| crystal | symmetry | functional | avg. Bader vol. (Rb) [Å^3] | avg. Bader vol. (Na) [Å^3] | avg. Bader vol. (Se) [Å^3] |
|---|---|---|---|---|---|
| RbNaSe3 | Cmc21 | r2SCAN+rVV10 | 28.1 | 10.4 | 35.9 |